Relaxed structures from a DFT study of these cases:
- Ti on Si's site with added H near the interface of Si4O5N2 on Si(001)
- Ti on Si's site near the interface of Si4O5N2 on Si(001)

They can include metastable forms and reference structures, such as a clean host or a free molecule. Learned potentials proposed many of the starting structures, and made any amorphous part.

A periodic cell (H7N22O54Si153Ti, charge -2, net moment 1 μB), relaxed in r2SCAN:
237
Lattice="11.5491 0 0 0 11.5491 0 -0.5436 -0.5228 28.8671" pbc="T T T"
O 10.91 7.292 0.158
O 0.405 11.345 0.269
O 3.302 11.318 0.301
Si 10.311 11.419 0.499
Si 9.296 3.837 0.565
O 5.145 6.022 0.581
Si 4.568 7.533 0.644
Si 4.943 11.252 0.626
Si 2.199 3.563 0.664
Si 5.195 3.282 0.83
Si 9.468 7.451 1.01
Si 2.272 7.588 1.014
Si 1.847 11.351 1.107
Si 9.56 1.785 1.803
O 5.564 8.078 1.811
Si 5.47 5.236 2.032
Si 1.791 5.526 2.021
Si 9.553 9.585 1.961
Si 5.483 1.452 2.126
Si 1.837 1.824 2.222
Si 9.377 5.511 2.221
Si 5.537 9.664 2.281
Si 1.819 9.426 2.374
Si 7.579 1.72 3.247
Si 11.355 1.851 3.401
Si 7.385 5.607 3.407
Si 11.401 5.561 3.421
Si 7.616 9.651 3.387
Si 3.648 5.559 3.501
Si 11.341 9.454 3.514
Si 3.695 1.722 3.623
Si 3.691 9.563 3.734
Si 7.474 3.647 4.719
Si 7.494 7.608 4.707
Si 7.582 -0.063 4.813
Si 11.378 3.7 4.845
Si 11.352 7.497 4.817
Si 11.366 11.446 4.786
Si 3.69 3.683 4.91
Si 3.692 7.512 4.876
Si 3.643 11.445 5.049
Si 9.401 3.691 6.125
Si 9.402 7.529 6.137
Si 9.475 -0.106 6.189
Si 1.741 3.682 6.235
Si 5.631 3.679 6.216
Si 1.732 7.533 6.194
Si 5.634 7.558 6.189
Si 5.657 11.428 6.224
Si 1.67 11.428 6.259
Si 9.411 5.605 7.506
Si 1.714 9.468 7.545
Si 9.437 9.48 7.501
Si 1.72 1.781 7.613
Si 5.618 1.773 7.593
Si 9.447 1.805 7.551
Si 1.741 5.625 7.581
Si 5.627 5.629 7.557
Si 5.61 9.484 7.554
Si 3.674 1.753 8.927
Si 7.538 1.764 8.932
Si 11.348 1.782 8.946
Si 3.685 5.643 8.945
Si 7.535 5.607 8.922
Si 11.331 5.603 8.897
Si 3.65 9.505 8.894
Si 7.536 9.497 8.905
Si 11.349 9.491 8.897
Si 7.564 7.556 10.239
Si 11.321 7.558 10.222
Si 3.655 -0.158 10.302
Si -0.192 -0.148 10.301
Si 7.521 -0.148 10.31
Si -0.178 3.693 10.297
Si 3.677 3.676 10.27
Si 7.515 3.681 10.279
Si 3.653 7.613 10.284
Si 9.432 3.643 11.623
Si 1.769 3.671 11.648
Si 5.588 3.692 11.638
Si 1.642 7.584 11.618
Si 9.454 7.607 11.646
Si 5.665 7.683 11.587
Si 1.732 -0.18 11.671
Si 5.58 -0.184 11.658
Si 9.446 -0.164 11.681
Si 9.478 5.609 12.855
Si 5.556 5.692 12.877
Si 5.569 1.746 13.006
Si 1.729 5.604 12.983
Si 1.739 1.748 13.054
Si 9.442 1.75 13.054
Si 1.792 9.487 13.068
Si 5.549 9.548 13.135
Si 9.416 9.499 13.1
Ti 3.689 7.854 13.253
Si 7.524 5.78 14.076
Si -0.224 5.441 14.275
Si -0.188 1.698 14.445
Si 7.482 1.722 14.384
Si 3.679 1.819 14.423
Si 3.684 5.603 14.405
Si -0.154 9.401 14.366
Si 7.505 9.623 14.507
H 3.887 10.273 15.194
Si 7.34 3.847 15.303
Si -0.107 7.368 15.543
Si 7.506 7.556 15.614
Si -0.185 -0.265 15.798
Si -0.26 3.598 15.845
Si 3.615 3.755 15.796
Si 3.759 0.016 15.909
Si 3.729 7.566 15.856
Si 7.624 -0.02 16.06
Si 9.079 3.855 16.763
Si 5.647 4.441 16.82
Si 9.488 7.095 16.763
Si 5.731 6.79 16.942
Si 1.734 6.86 16.911
Si 1.728 0.185 17.038
H 1.643 1.681 17.082
Si 1.688 4.372 17.083
Si 5.604 0.001 17.351
N 9.292 5.434 17.412
Si 9.688 -0.04 17.471
O 8.329 2.782 17.84
O 1.39 7.807 18.239
O 5.384 10.142 18.245
O 6.055 3.966 18.385
N 9.774 7.638 18.419
O 10.257 1.111 18.545
N 5.684 1.362 18.497
O 6.259 6.976 18.513
O 9.475 10.246 18.481
O 1.978 3.697 18.574
Si 6.924 2.623 18.655
Si 9.701 6.011 18.94
Si 1.846 -0.053 19.366
Si 9.385 8.937 19.421
O 11.125 5.437 19.472
N 3.563 -0.095 19.646
O 3.42 8.675 19.585
Si 4.432 9.948 19.566
Si 1.812 8.365 19.681
Si 4.549 1.326 19.826
Si 7.127 7.063 19.872
Si 10.872 1.316 20.046
N 1.049 1.483 19.987
Si 1.921 3.035 20.05
N 7.795 8.666 20.017
N 8.481 5.926 20.122
N 1.185 9.982 20.056
O 7.414 2.346 20.169
N 3.485 2.53 20.604
O 1.355 7.102 20.697
O 7.557 -0.296 20.831
Si 0.443 5.703 20.82
O 10.365 9.022 20.774
O 5.41 9.709 20.837
O 10.605 -0.009 20.93
O 10.148 2.495 20.906
H 6.153 6.836 20.943
O 1.322 4.296 20.995
Si 7.016 9.744 21.073
Si -0.102 10.186 21.179
Si 7.049 1.189 21.268
N 5.369 1.163 21.389
Si 9.009 5.644 21.722
N 10.742 5.869 22.033
H 2.898 0.526 22.116
Si 3.874 1.617 22.098
O 8.624 4.156 22.231
Si 9.255 2.672 22.269
O 8.007 1.645 22.493
O 8.098 6.684 22.571
O 7.323 9.268 22.61
O 0.545 10.362 22.673
Si 7.23 7.813 23.317
O 5.64 7.427 23.367
O 10.185 2.461 23.568
O 3.933 2.061 23.67
H 1.266 4.75 23.722
Si 10.953 6.162 23.717
O 10.791 7.749 24.066
Si 1.007 10.887 24.16
H 7.075 4.384 24.332
N 0.857 5.466 24.308
O 3.224 8.088 24.333
O 2.513 -0.069 24.382
O 9.648 5.535 24.471
O 0.053 0.553 24.621
Si 4.707 7.514 24.686
Si 3.576 1.042 24.929
Si 10.492 1.674 24.94
N 7.831 7.75 24.922
N 0.875 9.483 25.126
N 7.107 4.953 25.166
Si 8.381 6.088 25.321
Si 10.901 8.756 25.34
O 4.914 0.273 25.42
O 4.6 6.029 25.37
O 9.787 9.92 25.426
Si 2.194 8.502 25.541
O 9.211 0.927 25.597
N 5.375 8.625 25.816
O 11.016 2.783 25.979
Si 1.345 5.548 25.963
Si 7.056 8.835 26.034
N 7.272 10.557 26.018
O 3.024 1.946 26.15
Si 5.731 5.144 26.167
O 1.811 7.076 26.214
Si 8.9 11.021 26.241
O 2.476 4.468 26.384
O 2.958 9.387 26.644
Si 5.931 -0.079 26.656
O 10.877 7.914 26.714
N 5.094 3.673 26.788
N 8.864 6.16 26.945
Si 3.4 3.289 27.021
N 0 5.258 27.003
Si 4.45 9.104 27.171
O 6.49 1.302 27.293
Si -0.393 3.616 27.352
O 6.293 6.04 27.41
Si 10.454 6.511 27.425
O 7.449 8.385 27.55
O 9.227 11.013 27.829
Si 6.075 2.754 27.931
N 5.099 10.538 27.877
Si 7.623 6.8 27.955
O 0.731 2.842 28.198
O 4.363 7.879 28.2
O 9.882 3.59 28.307
O 7.434 3.452 28.459
H 1.208 7.312 28.525
N 3.191 2.993 28.729

A periodic cell (H7N22O54Si153Ti, charge -2, net moment 1 μB), relaxed in r2SCAN:
237
Lattice="11.5491 0 0 0 11.5491 0 -0.5436 -0.5228 28.8671" pbc="T T T"
O 10.905 7.289 0.163
O 0.392 11.342 0.277
O 3.289 11.314 0.304
Si 10.297 11.416 0.501
Si 9.291 3.833 0.573
O 5.134 6.017 0.59
Si 4.931 11.246 0.628
Si 2.193 3.555 0.668
Si 4.556 7.527 0.65
Si 5.19 3.275 0.838
Si 9.461 7.445 1.014
Si 2.259 7.58 1.025
Si 1.835 11.346 1.114
Si 9.543 1.779 1.809
O 5.547 8.074 1.82
Si 5.456 5.231 2.043
Si 1.775 5.517 2.034
Si 9.537 9.581 1.964
Si 5.466 1.444 2.135
Si 1.821 1.82 2.231
Si 9.362 5.509 2.231
Si 5.518 9.66 2.289
Si 1.802 9.422 2.381
Si 7.56 1.714 3.259
Si 11.333 1.845 3.407
Si 7.369 5.603 3.419
Si 11.38 5.554 3.441
Si 7.598 9.649 3.394
Si 3.632 5.553 3.514
Si 11.321 9.453 3.521
Si 3.677 1.717 3.633
Si 3.672 9.561 3.743
Si 7.449 3.641 4.732
Si 7.472 7.608 4.717
Si 7.558 -0.068 4.826
Si 11.328 7.499 4.828
Si 11.342 11.444 4.797
Si 3.665 3.676 4.924
Si 11.338 3.685 4.863
Si 3.671 7.511 4.886
Si 3.62 11.443 5.06
Si 9.45 -0.107 6.203
Si 1.706 3.667 6.24
Si 5.607 3.673 6.232
Si 9.36 3.678 6.159
Si 1.709 7.536 6.202
Si 9.377 7.536 6.151
Si 5.611 7.56 6.2
Si 5.633 11.424 6.238
Si 1.646 11.426 6.271
Si 9.375 5.612 7.519
Si 9.405 9.488 7.522
Si 1.691 1.773 7.632
Si 5.588 1.766 7.612
Si 9.394 1.784 7.593
Si 1.699 5.615 7.57
Si 5.597 5.629 7.564
Si 1.692 9.471 7.56
Si 5.579 9.484 7.574
Si 3.648 1.734 8.949
Si 3.635 5.625 8.923
Si 7.502 5.624 8.938
Si 11.299 5.612 8.902
Si 3.623 9.494 8.921
Si 7.5 9.512 8.934
Si 11.322 9.497 8.908
Si 7.478 1.731 8.996
Si 11.313 1.782 8.962
Si 11.285 7.568 10.235
Si 3.632 -0.169 10.345
Si 11.315 -0.144 10.318
Si 3.662 3.676 10.267
Si 7.503 3.69 10.281
Si 11.353 3.702 10.302
Si 3.614 7.569 10.27
Si 7.518 7.58 10.265
Si 7.427 -0.184 10.419
Si 1.758 3.677 11.645
Si 5.582 3.736 11.625
Si 9.419 3.657 11.631
Si 1.615 7.615 11.619
Si 5.589 7.716 11.568
Si 1.694 -0.164 11.68
Si 9.406 -0.153 11.704
Si 9.414 7.63 11.659
Si 5.472 -0.169 11.828
Si 5.559 5.738 12.818
Si 9.459 5.627 12.862
Si 5.573 1.839 12.999
Si 1.706 5.621 12.96
Si 1.762 1.765 13.065
Si 9.447 1.767 13.067
Si 1.763 9.494 13.055
Si 9.319 9.52 13.123
Ti 3.753 7.856 13.182
Si 5.127 9.943 13.743
Si 7.498 5.813 14.069
Si -0.233 5.446 14.27
Si 3.686 5.587 14.325
Si -0.2 9.429 14.348
Si -0.166 1.695 14.447
Si 7.489 1.748 14.389
Si 3.717 1.839 14.432
Si 7.409 9.72 14.591
H 3.632 8.578 15.105
Si 7.34 3.877 15.297
Si -0.139 7.389 15.514
Si 4.056 -0.166 15.593
Si 7.504 7.602 15.604
Si -0.098 -0.263 15.806
Si -0.267 3.597 15.835
Si 3.618 3.777 15.783
Si 3.72 7.319 15.989
Si 7.72 0.032 16.099
Si 9.079 3.873 16.756
Si 5.65 4.439 16.825
Si 9.478 7.107 16.761
Si 1.973 0.002 16.871
H 2.029 1.509 16.925
Si 1.633 6.836 16.937
Si 5.81 6.775 16.97
Si 1.681 4.36 17.057
Si 5.668 0.004 17.303
N 9.3 5.448 17.411
Si 9.763 -0.028 17.464
O 8.337 2.799 17.829
O 1.358 7.814 18.244
O 5.416 10.146 18.204
O 6.057 3.963 18.387
N 9.79 7.648 18.411
O 10.274 1.14 18.537
N 5.698 1.36 18.472
O 2.012 3.697 18.54
O 6.288 6.978 18.539
O 9.525 10.262 18.48
Si 6.935 2.619 18.641
Si 9.725 6.023 18.935
Si 1.901 -0.081 19.27
Si 9.423 8.953 19.416
O 11.153 5.452 19.461
O 3.445 8.67 19.529
Si 4.468 9.943 19.523
N 3.601 -0.104 19.624
Si 1.837 8.365 19.672
Si 4.577 1.317 19.807
N 1.095 1.462 19.889
Si 7.169 7.073 19.891
Si 10.92 1.319 20.02
Si 1.955 3.021 20.009
N 7.836 8.675 20.018
N 1.221 9.986 20.026
N 8.514 5.932 20.125
O 7.438 2.337 20.151
N 3.511 2.522 20.584
O 1.397 7.093 20.689
O 7.581 -0.3 20.829
Si 0.475 5.696 20.812
O 10.408 9.03 20.764
O 5.436 9.694 20.802
O 10.655 0.002 20.915
O 10.211 2.497 20.901
O 1.343 4.277 20.961
H 6.194 6.855 20.961
Si 7.037 9.743 21.067
Si -0.055 10.196 21.159
Si 7.076 1.188 21.256
N 5.395 1.16 21.376
Si 9.04 5.642 21.723
N 10.775 5.864 22.03
H 2.92 0.517 22.095
Si 3.896 1.609 22.081
O 8.66 4.148 22.215
Si 9.297 2.667 22.254
O 8.046 1.643 22.471
O 8.121 6.678 22.572
O 7.325 9.259 22.605
O 0.583 10.362 22.659
Si 7.241 7.804 23.314
O 5.651 7.414 23.368
O 10.213 2.457 23.563
O 3.951 2.051 23.655
H 1.264 4.723 23.741
Si 10.969 6.156 23.719
O 10.804 7.741 24.07
Si 1.023 10.882 24.154
H 7.082 4.373 24.337
N 0.868 5.456 24.315
O 3.233 8.076 24.333
O 2.526 -0.072 24.376
O 9.658 5.529 24.466
O 0.063 0.543 24.619
Si 4.715 7.502 24.687
Si 3.588 1.041 24.921
Si 10.502 1.666 24.938
N 7.839 7.744 24.921
N 0.883 9.478 25.12
N 7.115 4.945 25.169
Si 8.39 6.081 25.319
Si 10.909 8.751 25.342
O 4.921 0.271 25.423
O 4.606 6.016 25.37
O 9.793 9.912 25.428
Si 2.201 8.494 25.538
O 9.215 0.918 25.583
N 5.38 8.612 25.819
O 11.011 2.775 25.985
Si 1.349 5.543 25.972
Si 7.061 8.827 26.033
N 7.273 10.55 26.019
O 3.03 1.948 26.138
Si 5.737 5.134 26.17
O 1.813 7.072 26.216
Si 8.902 11.016 26.238
O 2.48 4.466 26.395
O 2.964 9.38 26.64
Si 5.932 -0.087 26.662
O 10.883 7.91 26.718
N 5.097 3.665 26.795
N 8.869 6.154 26.944
Si 3.402 3.283 27.025
N 0.002 5.252 27.009
Si 4.453 9.093 27.174
O 6.49 1.292 27.305
Si -0.396 3.61 27.358
O 6.295 6.032 27.413
Si 10.457 6.508 27.43
O 7.454 8.378 27.549
O 9.225 11.015 27.827
Si 6.075 2.746 27.94
N 5.097 10.529 27.881
Si 7.627 6.792 27.954
O 0.729 2.834 28.201
O 4.357 7.868 28.204
O 9.883 3.588 28.319
O 7.433 3.447 28.462
H 1.198 7.302 28.535
N 3.188 2.983 28.732

A periodic cell (H7N22O54Si153Ti, charge -1), relaxed in r2SCAN:
237
Lattice="11.5491 0 0 0 11.5491 0 -0.5436 -0.5228 28.8671" pbc="T T T"
O 10.912 7.298 0.163
O 3.299 11.324 0.305
O 0.391 11.352 0.285
Si 10.297 11.419 0.491
Si 2.195 3.561 0.649
Si 9.296 3.844 0.564
O 5.134 6.026 0.576
Si 4.562 7.538 0.64
Si 4.94 11.253 0.616
Si 5.197 3.284 0.824
Si 9.466 7.452 1.002
Si 2.264 7.595 1.002
Si 1.842 11.353 1.106
Si 9.554 1.789 1.799
O 5.547 8.074 1.822
Si 5.462 5.243 2.024
Si 1.784 5.531 2.006
Si 9.544 9.585 1.953
Si 5.477 1.455 2.125
Si 1.832 1.827 2.219
Si 9.369 5.519 2.219
Si 5.524 9.665 2.277
Si 1.81 9.428 2.368
Si 7.573 1.721 3.248
Si 11.348 1.858 3.395
Si 7.375 5.614 3.398
Si 11.397 5.564 3.411
Si 7.605 9.658 3.379
Si 3.638 5.564 3.491
Si 11.331 9.46 3.503
Si 3.687 1.724 3.62
Si 3.679 9.569 3.73
Si 7.474 3.656 4.705
Si 7.484 7.614 4.691
Si 7.569 -0.061 4.807
Si 11.371 3.706 4.834
Si 11.345 7.502 4.798
Si 11.353 11.452 4.773
Si 3.684 3.689 4.899
Si 3.685 7.514 4.863
Si 3.629 11.45 5.044
Si 9.396 3.709 6.113
Si 9.393 7.537 6.118
Si 1.654 -0.109 6.247
Si 9.464 -0.097 6.178
Si 1.731 3.686 6.22
Si 5.629 3.677 6.196
Si 1.722 7.536 6.176
Si 5.627 7.559 6.173
Si 5.645 11.432 6.214
Si 9.432 1.823 7.528
Si 5.636 5.626 7.537
Si 9.407 5.619 7.501
Si 1.693 9.476 7.526
Si 5.602 9.485 7.541
Si 9.428 9.484 7.491
Si 1.704 1.791 7.602
Si 5.607 1.779 7.58
Si 1.73 5.628 7.564
Si 3.662 1.763 8.912
Si 7.529 1.781 8.914
Si 11.325 1.81 8.922
Si 3.684 5.634 8.903
Si 7.534 5.618 8.915
Si 11.329 5.629 8.898
Si 3.634 9.5 8.862
Si 7.526 9.493 8.895
Si 11.335 9.493 8.887
Si 3.643 7.595 10.24
Si 7.536 7.562 10.239
Si 11.345 7.579 10.239
Si 3.625 -0.157 10.268
Si 7.51 -0.135 10.282
Si 11.325 -0.124 10.257
Si -0.186 3.708 10.288
Si 3.671 3.684 10.26
Si 7.509 3.689 10.27
Si 1.691 -0.156 11.621
Si 5.558 -0.139 11.616
Si 9.426 3.65 11.615
Si 1.76 3.675 11.645
Si 5.585 3.696 11.634
Si 1.707 7.559 11.614
Si 5.597 7.636 11.557
Si 9.446 7.605 11.622
Si 9.428 -0.157 11.663
Si 9.47 5.616 12.85
Si 5.525 5.709 12.86
Si 1.732 1.747 13.038
Si 5.549 1.758 13.01
Si 9.433 1.753 13.041
Si 1.757 5.613 12.971
Si 1.733 9.475 12.989
Si 5.674 9.516 12.985
Si 9.414 9.496 13.078
Si 7.505 5.768 14.058
Si -0.217 5.439 14.255
Si 3.69 5.736 14.345
Si -0.195 1.694 14.429
Si 7.474 1.714 14.371
Si 3.657 1.849 14.434
Si -0.177 9.41 14.366
Ti 3.678 9.461 14.529
Si 7.523 9.602 14.511
H 2.422 8.293 14.551
Si 7.329 3.837 15.295
Si -0.12 7.364 15.538
Si 7.492 7.532 15.616
Si 3.603 3.839 15.74
Si -0.183 -0.259 15.799
Si -0.268 3.593 15.831
Si 3.74 0.032 15.912
Si 3.709 7.479 16.009
Si 7.606 -0.023 16.052
Si 9.07 3.847 16.759
Si 5.634 4.414 16.815
Si 9.477 7.078 16.768
Si 1.715 0.235 17.047
Si 5.757 6.75 17.001
Si 1.663 6.825 16.977
H 1.517 1.72 17.092
Si 1.683 4.347 17.083
Si 5.582 -0.006 17.346
N 9.297 5.418 17.42
Si 9.683 -0.047 17.468
O 8.322 2.762 17.822
O 5.378 10.133 18.238
O 1.335 7.799 18.279
O 6.045 3.936 18.374
N 9.765 7.628 18.416
O 10.255 1.103 18.538
N 5.695 1.337 18.506
O 6.308 6.924 18.548
O 9.468 10.234 18.468
O 1.986 3.678 18.568
Si 6.924 2.602 18.654
Si 9.711 6.003 18.949
Si 1.849 -0.053 19.375
Si 9.386 8.931 19.421
O 11.145 5.448 19.474
N 3.564 -0.104 19.649
O 3.413 8.667 19.566
Si 4.431 9.938 19.562
Si 1.806 8.365 19.706
Si 4.554 1.314 19.83
Si 7.155 7.046 19.912
Si 10.87 1.314 20.042
N 1.048 1.48 19.992
N 7.803 8.658 20.029
Si 1.927 3.027 20.052
N 8.505 5.914 20.142
N 1.19 9.986 20.07
O 7.421 2.338 20.168
N 3.49 2.521 20.602
O 1.369 7.101 20.726
O 7.556 -0.305 20.83
Si 0.457 5.7 20.831
O 10.373 9.017 20.767
O 5.41 9.692 20.831
O 10.596 -0.012 20.922
O 10.146 2.496 20.898
O 1.334 4.292 20.992
H 6.174 6.826 20.975
Si 7.015 9.737 21.077
Si -0.106 10.189 21.184
Si 7.053 1.182 21.269
N 5.374 1.157 21.393
Si 9.027 5.633 21.742
N 10.757 5.857 22.044
H 2.904 0.522 22.119
Si 3.879 1.615 22.1
O 8.631 4.148 22.248
Si 9.261 2.663 22.268
O 8.014 1.635 22.491
O 8.115 6.68 22.582
O 7.32 9.263 22.615
O 0.531 10.373 22.681
Si 7.236 7.807 23.321
O 5.647 7.416 23.371
O 10.201 2.446 23.558
O 3.934 2.062 23.671
H 1.282 4.749 23.733
Si 10.964 6.157 23.726
O 10.797 7.744 24.071
Si 1.008 10.89 24.166
H 7.081 4.381 24.336
N 0.868 5.464 24.318
O 3.228 8.085 24.334
O 2.516 -0.071 24.383
O 9.659 5.53 24.481
O 0.062 0.555 24.649
Si 4.71 7.509 24.686
Si 3.576 1.042 24.927
Si 10.492 1.673 24.941
N 7.837 7.747 24.927
N 0.878 9.482 25.128
N 7.113 4.95 25.17
Si 8.387 6.085 25.323
Si 10.904 8.755 25.34
O 4.916 0.276 25.422
O 4.601 6.025 25.374
O 9.79 9.919 25.425
Si 2.198 8.502 25.541
O 9.206 0.928 25.59
N 5.378 8.621 25.816
O 10.995 2.794 25.979
Si 1.353 5.553 25.971
Si 7.059 8.833 26.033
N 7.272 10.555 26.017
O 3.026 1.946 26.151
Si 5.734 5.143 26.166
O 1.817 7.08 26.224
Si 8.899 11.022 26.232
O 2.481 4.472 26.396
O 2.961 9.389 26.644
Si 5.933 -0.079 26.652
O 10.879 7.918 26.719
N 5.097 3.671 26.79
N 8.868 6.157 26.95
Si 3.403 3.288 27.018
N 0.007 5.262 27.012
Si 4.454 9.106 27.166
O 6.494 1.299 27.3
Si -0.394 3.622 27.349
O 6.292 6.035 27.415
Si 10.457 6.515 27.427
O 7.449 8.385 27.553
O 9.223 11.018 27.824
Si 6.08 2.753 27.925
N 5.101 10.54 27.876
Si 7.623 6.799 27.95
O 0.728 2.832 28.189
O 4.368 7.888 28.206
O 9.896 3.604 28.328
O 7.436 3.451 28.461
H 1.202 7.322 28.516
N 3.191 2.99 28.73

A periodic cell (H7N22O54Si153Ti, charge -1), relaxed in r2SCAN:
237
Lattice="11.5491 0 0 0 11.5491 0 -0.5436 -0.5228 28.8671" pbc="T T T"
O 10.91 7.292 0.159
O 0.394 11.348 0.295
O 3.3 11.318 0.316
Si 10.298 11.417 0.498
Si 9.298 3.842 0.566
O 5.143 6.023 0.586
Si 4.568 7.535 0.648
Si 4.943 11.25 0.624
Si 2.195 3.56 0.658
Si 5.195 3.284 0.826
Si 9.466 7.448 1.003
Si 2.269 7.588 1.013
Si 1.844 11.349 1.117
Si 9.557 1.787 1.808
O 5.555 8.072 1.828
Si 5.468 5.238 2.035
Si 1.79 5.526 2.022
Si 9.548 9.579 1.961
Si 5.479 1.455 2.129
Si 1.837 1.824 2.228
Si 9.374 5.515 2.225
Si 5.53 9.661 2.285
Si 1.814 9.422 2.377
Si 7.575 1.717 3.257
Si 11.352 1.852 3.406
Si 7.384 5.606 3.412
Si 11.4 5.556 3.425
Si 7.61 9.651 3.391
Si 3.646 5.558 3.506
Si 11.335 9.452 3.514
Si 3.694 1.719 3.63
Si 3.685 9.562 3.739
Si 7.478 3.647 4.724
Si 7.489 7.608 4.707
Si 7.575 -0.066 4.818
Si 11.374 3.696 4.85
Si 11.351 7.495 4.813
Si 11.361 11.444 4.785
Si 3.691 3.681 4.913
Si 3.693 7.51 4.877
Si 3.64 11.443 5.053
Si 9.4 3.688 6.136
Si 9.4 7.528 6.134
Si 9.47 -0.106 6.189
Si 1.737 3.674 6.233
Si 5.631 3.672 6.219
Si 1.73 7.529 6.191
Si 5.632 7.554 6.193
Si 5.655 11.425 6.229
Si 1.667 11.429 6.258
Si 9.402 5.607 7.514
Si 1.711 9.468 7.544
Si 9.441 9.478 7.503
Si 1.715 1.776 7.616
Si 5.614 1.769 7.599
Si 9.439 1.798 7.56
Si 1.731 5.617 7.575
Si 5.625 5.626 7.563
Si 5.61 9.479 7.562
Si 3.67 1.748 8.93
Si 7.529 1.76 8.943
Si 11.344 1.776 8.948
Si 3.671 5.628 8.935
Si 7.529 5.603 8.933
Si 11.328 5.603 8.901
Si 3.647 9.503 8.892
Si 7.54 9.496 8.909
Si 11.351 9.491 8.9
Si 7.595 7.556 10.244
Si 11.346 7.56 10.226
Si -0.187 -0.152 10.306
Si 3.654 -0.162 10.302
Si 7.522 -0.154 10.321
Si -0.189 3.687 10.293
Si 3.667 3.67 10.272
Si 7.506 3.678 10.29
Si 3.663 7.602 10.265
Si 5.655 7.663 11.519
Si 9.427 3.642 11.625
Si 1.753 3.659 11.644
Si 5.574 3.685 11.648
Si 1.657 7.56 11.65
Si 1.74 -0.18 11.679
Si 5.575 -0.205 11.665
Si 9.451 -0.166 11.687
Si 9.48 7.605 11.656
Si 9.47 5.604 12.859
Si 5.54 5.714 12.858
Si 5.57 1.733 13.011
Si 1.678 5.575 12.981
Si 1.736 1.747 13.057
Si 9.442 1.752 13.058
Si 1.829 9.482 13.056
Si 5.511 9.506 13.145
Si 9.432 9.5 13.108
Ti 3.742 7.802 13.249
Si 7.508 5.804 14.056
Si -0.246 5.431 14.285
Si -0.188 1.692 14.449
Si 7.481 1.73 14.387
Si 3.678 1.816 14.422
Si 3.624 5.594 14.394
Si -0.125 9.386 14.358
Si 7.507 9.638 14.509
H 3.895 10.28 15.191
Si 7.336 3.867 15.289
Si -0.111 7.36 15.545
Si 7.503 7.57 15.606
Si -0.174 -0.277 15.794
Si 3.626 3.755 15.793
Si 3.738 7.554 15.842
Si 3.762 0.019 15.913
Si -0.264 3.591 15.852
Si 7.632 -0.01 16.061
Si 9.076 3.865 16.756
Si 5.649 4.461 16.815
Si 9.483 7.103 16.764
Si 5.735 6.815 16.944
Si 1.736 6.852 16.903
Si 1.732 0.185 17.039
H 1.649 1.681 17.068
Si 1.694 4.367 17.081
Si 5.608 0.008 17.353
N 9.288 5.441 17.407
Si 9.695 -0.04 17.47
O 8.317 2.784 17.814
O 1.409 7.807 18.226
O 5.388 10.148 18.241
O 6.056 3.979 18.374
N 9.774 7.643 18.415
O 10.262 1.116 18.535
N 5.68 1.374 18.489
O 6.268 6.984 18.51
O 9.474 10.248 18.477
Si 6.92 2.631 18.648
O 1.986 3.694 18.568
Si 9.701 6.016 18.938
Si 1.85 -0.051 19.368
Si 9.387 8.941 19.422
O 11.126 5.442 19.465
N 3.566 -0.09 19.642
O 3.427 8.68 19.58
Si 4.437 9.954 19.566
Si 1.819 8.366 19.674
Si 4.55 1.333 19.825
Si 7.13 7.069 19.875
Si 10.875 1.318 20.041
N 1.052 1.484 19.981
Si 1.924 3.037 20.049
N 7.798 8.671 20.019
N 8.483 5.931 20.12
N 1.188 9.983 20.05
O 7.419 2.351 20.157
N 3.487 2.534 20.604
O 1.357 7.104 20.685
O 7.561 -0.291 20.825
Si 0.445 5.706 20.814
O 10.369 9.023 20.77
O 5.414 9.715 20.836
O 10.609 -0.009 20.921
O 10.152 2.497 20.9
H 6.152 6.84 20.941
O 1.322 4.299 20.988
Si 7.02 9.751 21.075
Si -0.098 10.187 21.175
Si 7.054 1.196 21.261
N 5.375 1.171 21.384
Si 9.012 5.649 21.721
N 10.746 5.874 22.029
H 2.908 0.526 22.115
Si 3.88 1.621 22.098
O 8.63 4.16 22.227
Si 9.26 2.676 22.265
O 8.011 1.651 22.486
O 8.101 6.688 22.57
O 7.326 9.274 22.611
O 0.547 10.366 22.671
Si 7.233 7.818 23.316
O 5.643 7.431 23.368
O 10.189 2.463 23.564
O 3.938 2.062 23.672
H 1.273 4.755 23.72
Si 10.956 6.164 23.714
O 10.793 7.75 24.069
Si 1.008 10.89 24.158
H 7.073 4.388 24.331
N 0.858 5.466 24.308
O 3.226 8.092 24.336
O 2.514 -0.067 24.382
O 9.651 5.536 24.47
O 0.053 0.554 24.624
Si 4.708 7.516 24.686
Si 3.577 1.043 24.928
Si 10.491 1.675 24.937
N 7.833 7.752 24.923
N 0.876 9.486 25.127
N 7.108 4.953 25.167
Si 8.383 6.089 25.317
Si 10.902 8.758 25.34
O 4.913 0.274 25.426
O 4.599 6.03 25.371
O 9.787 9.921 25.43
Si 2.195 8.504 25.542
O 9.209 0.929 25.595
N 5.376 8.624 25.82
O 11.008 2.784 25.982
Si 1.346 5.551 25.962
Si 7.058 8.835 26.035
N 7.271 10.558 26.023
O 3.026 1.947 26.152
Si 5.731 5.146 26.164
O 1.811 7.078 26.217
Si 8.899 11.024 26.238
O 2.475 4.471 26.39
Si 5.931 -0.078 26.657
O 10.878 7.917 26.717
O 2.957 9.384 26.651
N 5.094 3.675 26.792
N 8.865 6.158 26.944
Si 3.4 3.291 27.018
N 0.002 5.259 27.006
Si 4.451 9.104 27.172
O 6.489 1.301 27.303
Si -0.395 3.619 27.349
O 6.29 6.037 27.415
Si 10.455 6.513 27.423
O 7.45 8.385 27.553
O 9.226 11.018 27.831
Si 6.076 2.756 27.928
Si 7.622 6.798 27.949
N 5.098 10.539 27.881
O 0.723 2.836 28.202
O 4.369 7.886 28.213
O 9.888 3.599 28.319
O 7.432 3.451 28.472
H 1.206 7.309 28.525
N 3.189 2.994 28.732
